First-principles data

F on O's site in ilmenite-type LiNbO3 (space group R-3) was studied in r2SCAN with HSE06 band edges, where its classical barrier to nonradiative capture (hole capture at charge 0) equals 1.76 eV.

Within r2SCAN with HSE06 band edges, N on O's site in BiInO3 (space group Pna21) (site 4a at 0.05 0.61 0.46) is found to have a classical barrier to nonradiative capture (electron capture at charge 0) of 1.93 eV.

F on O's site in beta-AgVO3 (space group Cm) (site 2a at 0.29 0 0.62) was studied in r2SCAN with HSE06 band edges (remark: further charges may be stable), where its classical barrier to nonradiative capture (hole capture at charge 0) equals 0.58 eV.

Within DD-RSH-CAM, Ti on Zn's site in ZnInGaO4 (space group R3m) (remark: further charges may be stable) is found to have a classical barrier to nonradiative capture (hole capture at charge +1) of 1.25 eV and an emission peak if radiative (hole capture at charge +1) of 2.67 eV.

Within r2SCAN+rVV10 with HSE06 band edges, the point defect Ni_Bi in SrBi2O4 (space group C2/m, No. 12) (4i site at (0.42, 0, 0.73)) (remark: further charges may be stable) is found to have a classical barrier to nonradiative capture (hole capture at charge -1) of 0.39 eV.

Within r2SCAN with HSE06 band edges, a vanadium self-interstitial in wolframite-type indium vanadate (remark: further charges may be stable) is found to have a classical barrier to nonradiative capture (hole capture at charge +4) of 0.31 eV and an emission peak if radiative (hole capture at charge +4) of 1.04 eV.

The point defect Cr_i in AgBiCr2O8 (space group I-4, No. 82) was studied in r2SCAN with HSE06 band edges (remark: further charges may be stable; By its imaginary polar vibration the perfect crystal would distort at 0 K, and these numbers are for the undistorted form), where its classical barrier to nonradiative capture (hole capture at charge +2) equals 0.25 eV and its emission peak if radiative (hole capture at charge +2) equals 0.81 eV.

A vanadium self-interstitial in V2O3(SeO4)2 (space group C2/c, No. 15) was studied in r2SCAN with HSE06 band edges, where its classical barrier to nonradiative capture (hole capture at charge +2) equals 0.09 eV.

The point defect F_O in K3VO3S (space group P21/m, No. 11) (2e site (0.69, 0.25, 0.52)) was studied in r2SCAN with HSE06 band edges, where its classical barrier to nonradiative capture (hole capture at charge 0) equals 0.47 eV.

Within r2SCAN with HSE06 band edges, the point defect Nb_Ti in Sr5Ti2N6 (space group C2/c, No. 15) (remark: further charges may be stable) is found to have a classical barrier to nonradiative capture (hole capture at charge 0) of 1.11 eV.

The point defect Ti_i in Sr2TiO(PO4)2 (space group Cc, No. 9) was studied in r2SCAN with HSE06 band edges (remark: further charges may be stable), where its classical barrier to nonradiative capture (hole capture at charge +3) equals 0.59 eV.

Within r2SCAN with HSE06 band edges, the point defect Fe_Ta in B-tantala is found to have a classical barrier to nonradiative capture (electron capture at charge -1) of 0.59 eV.

Within r2SCAN with HSE06 band edges, the point defect Co_Pd in Ba2CaPd3O6 (space group Fmmm, No. 69) (8g (0.33, 0, 0)) (remark: further charges may be stable) is found to have a classical barrier to nonradiative capture (electron capture at charge +1) of 0.14 eV.

The point defect F_O in columbite magnesium niobate (Wyckoff 8d, x = 0.08, y = 0.12, z = 0.59) was studied in r2SCAN with HSE06 band edges, where its classical barrier to nonradiative capture (hole capture at charge 0) equals 2.69 eV.

The point defect Cl_O in Li7NbO6 (space group R3, No. 146) (9b (0.05, 0.35, 0.93)) was studied in r2SCAN with HSE06 band edges (remark: further charges may be stable; The perfect crystal gains by a distortion that a defect or a carrier set off in another calculation, so it is probably unstable at 0 K, and these numbers are for the undistorted form), where its classical barrier to nonradiative capture (hole capture at charge 0) equals 3.04 eV.

Within r2SCAN with HSE06 band edges, the point defect La_Ba in BaV2TeO8 (space group P21/c, No. 14) (remark: further charges may be stable) is found to have a classical barrier to nonradiative capture (hole capture at charge 0) of 0.69 eV.

The point defect Nb_Hf in orthorhombic-II hafnia was studied in r2SCAN with HSE06 band edges (remark: further charges may be stable), where its classical barrier to nonradiative capture (hole capture at charge 0) equals 2.23 eV.

The point defect Co_Zn in SrZn2O3 (space group Immm, No. 71) was studied in r2SCAN with HSE06 band edges (remark: further charges may be stable), where its classical barrier to nonradiative capture (hole capture at charge 0) equals 0.13 eV.

Interstitial Y in YVO4 (space group Cmcm) was studied in r2SCAN with HSE06 band edges (remark: further charges may be stable), where its classical barrier to nonradiative capture (hole capture at charge +2) equals 0.85 eV.

Within r2SCAN with HSE06 band edges, the point defect Ta_i in GeTa2O6 (space group Cc, No. 9) (remark: further charges may be stable) is found to have a classical barrier to nonradiative capture (hole capture at charge +3) of 0.23 eV.

The point defect F_O in tetragonal lanthanum niobate was studied in r2SCAN with HSE06 band edges (remark: further charges may be stable), where its classical barrier to nonradiative capture (hole capture at charge 0) equals 3.29 eV.

Fe on Mg's site in wolframite-type MgWO4 (space group P2/c) was studied in r2SCAN with HSE06 band edges (remark: further charges may be stable), where its classical barrier to nonradiative capture (hole capture at charge 0) equals 2.55 eV.

Within r2SCAN with HSE06 band edges, the point defect Ge_B in triclinic magnesium pyroborate (2i site at (0.16, 0.12, 0.83)) (remark: further charges may be stable) is found to have a classical barrier to nonradiative capture (hole capture at charge 0) of 0.40 eV.

Within r2SCAN with HSE06 band edges, the point defect Ti_i in TiSn2O4 (space group P42/mbc, No. 135) is found to have a classical barrier to nonradiative capture (hole capture at charge +3) of 0.25 eV.